compound, space group, system, functional, remark, result
Ge4Se3S, P-1, "La on Ge's site, an ordered alloy, on the 2i site with 1 S + 2 Se neighbours at a mean 2.53 Å, in the growth that favours it most, with chemical potentials relative to the elements of -5.67 eV for La and 0 eV for Ge", r²SCAN+rVV10 with HSE06 band edges, not converged with the cell's size; not checked against measurements, "formation energy (charge +1, Fermi level at VBM) 0.57 eV; ΔHf (EF = E_VBM + Eg/2) 1.29 eV"
wurtzite AlN with Ge on 6.25% of the cation sites and compensating vacancies on 2.08% of the cation sites, -, "stress-free, one quasi-random Al44Ge3N48 cell", DFT-LDA, not checked against measurements, a lattice parameter 3.094 angstrom; c 4.952 angstrom
Ta-site Mo in amorphous Ta50C25N25, -, arithmetic mean over sites, r²SCAN, not checked against measurements; a learned potential made the glass, "ΔE_sub, reference: bulk Mo, bulk Ta 0.99 eV"
amorphous 2:2:1 indium-gallium-zinc oxide, -, "Zn atom (bonded to 4 O at 1.89 to 2.22 Å), quenched sample no. 2, free of defects", r²SCAN, such values missed their lab check; a learned potential made the glass, C_Q (e²qQ/h) of ⁶⁷Zn 23.4 MHz; EFG asymmetry parameter η 0.71
Ti-site W in amorphous Ti42Si8N50, -, arithmetic mean over sites, RPBE on r²SCAN geometries, not checked against measurements; a learned potential made the glass; other atoms move most in some hops; sites were chosen for an easy hop of the host's atom, excess activation energy of vacancy-mediated hopping over Ti's own (hop barrier difference less vacancy binding) 0.52 eV
amorphous 2:1:2 indium-gallium-zinc oxide, -, "In atom (bonded to 5 O; to 6 O without the defect; 2.58 Å from the defect) at an O vacancy holding one H (charge +1; as H on metal; the missing O was bonded to 3 In; nearest metals In at 2.1 Å, In at 2.1 Å, In at 2.6 Å, In at 3.3 Å and Zn at 3.5 Å)", HSE06 on r²SCAN geometries, "such values missed their lab check, which had only other elements; a learned potential made the glass", indium-115 quadrupolar coupling C_Q -326 MHz
β-Si3N4(0001) with 6.0 NH2 and 6.0 NH per nm², -, "reaction N-H* + SiHCl3 → N-SiHCl2* + HCl (first ligand exchange), 1.50 nm² cell", RPBE//r²SCAN+rVV10, r2SCAN+rVV10 missed its lab check on barriers; a lower path may exist, ETS − E(separated reactants) 0.75 eV; barrier for the back reaction of the adsorbed products 0.31 eV
bare rutile SnO2(110), -, "ordered monolayer of the thiol C18H38S (R-SH → RS* + H*, R = octadecyl, H* on a surface anion), 3.11 × 10¹⁴ molecules/cm², 2 per cell", rev-vdW-DF2, this kind of calculation missed its lab check; sensitive to the slab's thickness; such changes were mostly too negative, coating-induced vacuum level shift without band bending -1.37 eV
"CH2F2/CoSi2(111), clean surface, Si-Co-Si trilayer termination", -, 0.91 intact molecules per nm², r²SCAN+rVV10, -, sum of the net atomic Bader charges over the adsorbate -0.04 e; adsorption-induced work function change -0.29 eV
added La atom in a-Si:H (H content 10 at.%), -, "q = +1, midgap Fermi level, mean over the most stable site in each supercell", PBEsol on r²SCAN geometries, not checked against measurements; a learned potential made the glass; the glass settled further in some cells, solution energy with respect to elemental bulk La -1.99 eV; E_sol vs. isolated La atom -6.74 eV
zirconium dioxide (ZrO2), "P42/nmc, #137", "sulfur-on-oxygen substitution, chemical potentials referenced to the elemental phases", rev-vdW-DF2 with HSE06 band edges, not checked against measurements, "ΔHf (EF = E_VBM + Eg/2) 5.44 eV; energetically most favorable charge state, Fermi level halfway between VBM and CBM 0.00 e"
bare Cu(111), -, "reaction MeSH → SMe* + H* (by S-H scission; MeSH = methanethiol), 0.88 nm² cell", RPBE//r²SCAN+rVV10, not checked against measurements, energy change of reaction from isolated reactants to adsorbed products -0.34 eV